[r2SCAN with a full core hole] am-InGaZnO4, O atom (of a hydroxyl; neighbours Ga at 1.88 Å (which has 4 O), Zn at 2.10 Å (5 O), Zn at 2.23 Å (5 O); H at 0.973 Å; 0.97 Å from the defect) at interstitial H (charge +1; as a hydroxyl; nearest metals Ga at 2.4 Å, Zn at 2.5 Å, Zn at 2.7 Å, Zn at 2.8 Å and Ga at 2.9 Å) (remark: such values missed their lab check; a learned potential made the glass; includes a lasting rearrangement of the glass): shift of the onset of the O K-edge absorption (relative to the same atom without the defect) = 2.37 eV, shift of the centroid of the O K-edge absorption (relative to the same atom without the defect) = 0.65 eV
[ωB97M-V//ωB97X-D3(BJ)] dipolar dissociation (DD) channel e + Mo(SiH3)F5 → F⁻ + [Mo(SiH3)F4]⁺ + e (gas phase, rearranged cation) (remark: not checked against measurements): thermochemical threshold energy at 0 K = 7.50 eV
[r2SCAN meta-GGA] amorphous indium gallium zinc oxide with an atomic ratio of In:Ga:Zn = 4:2:3, In atom (bonded to 5 O; 2.88 Å from the defect) at interstitial H (charge -1; as a hydroxyl; nearest metals In at 2.3 Å, In at 2.5 Å, Zn at 2.5 Å, In at 2.6 Å and In at 2.8 Å) (remark: not checked against measurements; a learned potential made the glass; metals trap two of the electrons, and in HSE06 such forms are almost never as stable as charge +1; without the cell's charged background, about 0.2 eV higher per unit of positive charge; with the core hole its sign may differ): initial-state In 1s binding-energy shift (relative to its element's mean in the defect-free film) = -0.08 eV, initial-state In 1s binding-energy shift (relative to the same atom without the defect) = 0.07 eV
[DFT (PBEsol)] alpha-cristobalite SiO2 (101) surface carrying 4.9 × 10¹⁴ NH2/cm², band of the symmetric C-H stretch of CH3 bonded to N (2 modes per cell) at the reacting site after the step N-H* + Hf(NEtMe)4 → N-Hf(NEtMe)3* + HNEtMe, 1.6 nm² per periodic cell (remark: not checked against measurements; one of several forms of this termination; the product may have lower forms; rough, from few k-points): infrared intensity (per cell, summed over both in-plane directions) = 100 km/mol
[HSE06 hybrid DFT] corundum (Al2O3), H_i-O_i, charge 0, spin 1/2, about C1 symmetry, nucleus: Al with 6 O at 1.80 to 2.24 Å, 1.8 Å from the atom with the most spin (remark: this charge is never the stable one; the isotropic part lacks core polarization): principal ²⁷Al hyperfine value (smallest in size) = -12.5 MHz, principal ²⁷Al hyperfine value (middle in size) = -16.1 MHz, principal ²⁷Al hyperfine value (largest in size) = -16.3 MHz
[r2SCAN+rVV10] bare Ru(0001), reaction Ru(EtCp)(NC4H4) → Ru(EtCp)* + NC4H4* (Ru(EtCp)(NC4H4) = (ethylcyclopentadienyl)(pyrrolyl)ruthenium), 1.01 nm² cell (remark: not checked against measurements): reaction energy (from the separated reactants to the adsorbed products) = -3.98 eV
[ωB97M-V/SMD//B3LYP-D4] Hf-O bond scission by aqueous HF2⁻ in HfF3-OSi(OH)3 (a model cluster for Hf silicate), pathway with the entering group first bound to the metal, at 1 M etchant with 3 more explicit waters (remark: this method missed its lab check; includes the metal's uptake of water; the metal may hold too few waters; forms with a further bridge, which can be much lower, were left out): electronic energy of the product complex relative to the separated reactants = -222.3 kJ/mol
[HSE06 hybrid DFT] HfO2/SiO2/Si(001), Si atom (bonded to 1 H at 1.46 Å and 3 O at 1.61 to 1.62 Å; bonded to the added H; 2.9 Å into the amorphous SiO2 from the SiO2/HfO2 interface nearest the channel's upper face) at interstitial H (charge -1; 2.2 Å into the amorphous SiO2 from the Si/SiO2 interface at the channel's upper face) in a stack (remark: one small model of the interface; includes a wider rearrangement of the stack): intrinsic-atomic-orbital (IAO) charge of Si (ground state) = 1.56 e
[r2SCAN meta-GGA] cubic BAs, Cl_i: Bader charge of the Cl atom (defect charge +1) = -0.80 e, Bader charge of the Cl atom (defect charge -1) = -0.77 e
[r2SCAN+rVV10] Hf0.75Zr0.25O2:Ba (Pca2₁, 3.12% cation-site substitution, 1.56% of O sites vacant for charge balance), fully relaxed Hf23Zr8BaO63 supercell, one special quasi-random structure: mean Bader charge of Ba = 1.53 e, mean Bader charge of Hf = 2.73 e, mean Bader charge of Zr = 2.68 e, mean Bader charge of O = -1.36 e
[ωB97M-V without VV10//ωB97X-D3(BJ)] gaseous GeCl3(OPh), name: trichloro(phenoxy)germane (remark: not checked against measurements): mean static electronic polarizability = 21.0 Å³
[RPBE//rev-vdW-DF2] O adatom on Mo(110) precovered with 2.7 CH2CHCH2 per nm², slab cell with a surface area of 1.12 nm² (remark: the same calculation in rev-vdW-DF2 missed its lab check on clean surfaces): formation energy (against H2O(g) and H2(g)) = -1.42 eV, change in adsorption energy from the clean surface (positive if weaker) = -0.02 eV
[scalar-relativistic LDA] C–Os pair (neutral atoms, isolated), unrestricted formalism, lowest electronic state obtained (remark: unlike r2SCAN's): net number of unpaired spins (1.1 Å apart) = 0.00
[transition-state theory on ωB97M-V//r2SCAN+rVV10] hydroxylated monoclinic HfO2(-111) with 2.3 terminal and 2.3 bridging OH/nm², reaction O-HfI3* + H2O → O-HfI2(OH)* + HI (co-reactant's ligand exchange; following O-H* + HfI4 → O-HfI3* + HI; the grafted Hf is bonded to two O and one OH of the surface), in-plane supercell area 1.31 nm² (remark: r2SCAN+rVV10 missed its lab check on barriers; the barrier may be largely the molecule's release from another site; the products lie above the transition state): log10 of the rate constant of crossing the barrier in s⁻¹ (from the adsorbed state, 100 °C) = -4.2, log10 of the rate constant of crossing the barrier in s⁻¹ (from the adsorbed state, 200 °C) = -0.4, log10 of the rate constant of crossing the barrier in s⁻¹ (from the adsorbed state, 300 °C) = 2.1, log10 of the rate constant of crossing the barrier in s⁻¹ (from the adsorbed state, 400 °C) = 3.8
[PBE0-D3(BJ)] gaseous CHBr3: dipole moment = 0.84 D, HOMO energy = -8.09 eV, theoretical HOMO-LUMO gap = 6.23 eV, zero-point energy = 47.6 kJ/mol, standard entropy at 298 K = 330 J/(mol K), harmonic wavenumber of the strongest infrared band = 678 cm-1
[HSE06 hybrid DFT] α-Ge, Cr_Ge, most stable geometry for each charge state (remark: a doubtful electronic state): relaxation volume (charge -2, Fermi level at the valence band top) = 8.2 Å³, relaxation volume (charge -2, Fermi level at the conduction band bottom) = -8.0 Å³, slope of the formation energy with tensile biaxial strain in the (001) plane (charge -2, Fermi level at the valence band top, minimum over orientations) = -122 meV/%, slope of the formation energy with tensile biaxial strain in the (001) plane (charge -2, Fermi level at the valence band top, maximum over orientations) = -12 meV/%, slope of the formation energy with tensile strain under uniaxial stress along [110] (charge -2, Fermi level at the valence band top, minimum over orientations) = -60 meV/%, slope of the formation energy with tensile strain under uniaxial stress along [110] (charge -2, Fermi level at the valence band top, maximum over orientations) = -6 meV/%
[DFT (PBEsol)] rutile-structured TiO2 with 1 aluminum substituted for titanium and 1 interstitially incorporated hydrogen per 8 formula units, lowest-energy config. found, fully strained (101) epi film on SnO2, SG P1 (remark: not checked against measurements; for one orientation of the dopants): lowest zone-center optical phonon (25-atom cell, no LO-TO splitting) = 51 cm-1, highest zone-center optical phonon (25-atom cell, no LO-TO splitting) = 3394 cm-1
[ωB97M-V/SMD//B3LYP-D4] third transition state in the aqueous cleavage of the Si-O bond of Si(OH)2F-OSiH3 (a cluster model of SiO2) by acid hydrolysis with H3O⁺, 3 further explicit waters, etchant at 1 mol/L, associative path; at this point: Si-O breaks: Si-O Wiberg bond order (bond to the leaving group) = 0.21, intrinsic atomic orbital charge on the central Si = 1.97 e, intrinsic atomic orbital charge on the leaving O = -0.86 e
[r2SCAN-D4//rev-vdW-DF2] solid Hf(C7H15N2O)4 (C7H15N2O has SMILES CCN(C)C([O-])=NC(C)C), molecular crystal, space group P21/c, Z = 4 in the primitive cell (remark: the same calculation in rev-vdW-DF2 missed its lab check on differences between like compounds): static sublimation energy (no vibrations) = 162.3 kJ/mol, sublimation enthalpy at 298 K (estimated as the static energy minus 2RT) = 157.4 kJ/mol, D4 dispersion part of the static sublimation energy = 109.2 kJ/mol
[r2SCAN+rVV10] rutile TiO2 codoped with 1 B_Ti and 1 Ta_Ti per 8 f.u., lowest in energy of the arrangements tried, relaxed to σ_ij = 0, P1 space group, indexed on the ideal rutile cell with a ≤ b (remark: this method missed its lab check; the cell is polar, so this may be a frozen ferroelectric's response; undoped rutile TiO2 comes out much too soft): soft-mode frequency along a = 49 cm-1, soft-mode frequency along b = 49 cm-1, soft-mode frequency along c = 248 cm-1, soft-mode share of the ionic permittivity along a = 0.30, soft-mode share of the ionic permittivity along b = 0.15, soft-mode share of the ionic permittivity along c = 0.51
[r2SCAN meta-GGA] InP (space group F-43m), slip by 1/6[11-2] on the (111) plane, glide set, p = 2×10²⁰ cm⁻³: slip vector length = 2.412 Å
[r2SCAN+rVV10] a free-standing (-111) film of 5 cation layers cut from monoclinic (P21/c) ZrO2, with 3 HCl taken up on each face per 44 Å² cell (remark: not checked against measurements): mean bond length of Cl bound to 1 cation (at the surface) = 2.56 Å, mean Bader charge of Cl bound to 1 cation (at the surface) = -0.67 e, mean bond length of Cl bound to 2 cations (at the surface) = 2.57 Å, mean Bader charge of Cl bound to 2 cations (at the surface) = -0.65 e, mean bond length of O bound to 3 cations (at the surface) = 2.08 Å, mean Bader charge of O bound to 3 cations (at the surface) = -1.29 e
[r2SCAN+rVV10] Ce-doped polar orthorhombic Hf0.5Zr0.5O2 (Pca2₁) with Ce on 6.25% of cation sites, (111)-oriented film at +2% biaxial strain, single Hf15Zr15Ce2O64 special quasirandom structure: mean Bader charge of Ce = 2.42 e, mean Bader charge of Hf = 2.74 e, mean Bader charge of Zr = 2.69 e, mean Bader charge of O = -1.35 e
[DFT (PBEsol)] wurtzite AlN with Mg on 12.5% of the cation sites and Zr on 12.5% of the cation sites, with the dopants confined to every second basal plane, stress-free, Al36Mg6Zr6N48 cell (remark: the same calculation in r2SCAN+rVV10 missed its lab check): optical permittivity perpendicular to c = 5.24, optical permittivity along c = 5.42
[PBE0-D3(BJ)//ωB97X-D3(BJ)] dissociative electron capture by gaseous SiF2BrI to give SiF2Br + I⁻ (remark: not checked against measurements): thermochemical threshold energy at 0 K = 0.23 eV
[ωB97M-V//r2SCAN+rVV10 with a CCSD(T) cluster correction] Si(111) capped by a monolayer of H, one on each topmost Si, etch step (*Si)SiHF2 → *SiH + SiF2(g) (SiF2 leaving), 1.15 nm² slab cell (remark: r2SCAN+rVV10 missed its lab check on desorption): reaction energy (to the separated products) = 1.64 eV, desorption energy of the gaseous product = 0.13 eV
[rev-vdW-DF2] adsorbate-free TiN(100), ordered monolayer of the carboxylic acid C13H10O2 (R-COOH → RCOO* + ½ H2, R = biphenyl-4-yl) (remark: this kind of calculation missed its lab check): packing density with the lowest energy per molecule (out of 3.2, 3.74 and 4.48) = 4.48 molecules/nm²
[harmonic transition-state theory on rev-vdW-DF2] the reaction AlH(Me-amd)* → Al(Me-amd)* + H* on Ir(111), Me-amd: N,N'-dimethylacetamidinate (remark: this method missed its lab check on barriers): log10 of the backward rate constant in s⁻¹ (300 °C, per site at unit coverages) = 12.7
[r2SCAN+rVV10] initially clean (10-10) facet of wurtzite-phase ZnO with HF adsorbed to an areal density of 3.0 × 10¹⁴ cm⁻², removal of one surface atom as H2O(g), 1.34 nm² slab cell (remark: not checked against measurements; an upper bound): removal energy (at the easiest site found, with any ligands taken from the surface) = 1.77 eV
[r2SCAN+rVV10] native copper oxide modeled as Cu2O(100) with 5.6 bridging OH nm⁻², reaction WF6 → WF5* + F* (with one of the surface's OH pulled off it and onto the W in the product's settled form, so that the unit has no bond to the surface), in-plane cell area 1.43 nm² (remark: not checked against measurements; a product has no bond to the surface, and might desorb): reaction energy (from the separated reactants to the adsorbed products, with the surface annealed) = -0.71 eV
[ωB97X-D3(BJ)] gaseous GaBr3(NCMe)⁺, doublet, cation of: (acetonitrile)tribromogallium: largest Br-Ga-N angle = 111 degrees
[DFT (PBEsol)] Ti-doped polar orthorhombic ZrO2 (Pca2₁) with Ti on 12.5% of cation sites, (001)-oriented film at 0% biaxial strain, single Zr28Ti4O64 special quasirandom structure (remark: not checked against measurements): lattice constant a = 5.241 Å, lattice constant b = 5.007 Å, lattice constant c = 5.044 Å